formula, symmetry, experiment, method, result
PI₃, "P6₃, hexagonal", "formation enthalpy -10.9 kcal/mol, or -0.118 eV/atom (hexagonal, 298 K)", r2SCAN+D4, formation energy -0.06 eV/atom
Ba₃O(CO₄), "C2/c, monoclinic", -, GW (G0W0 from r2SCAN), theoretical band gap 5.84 eV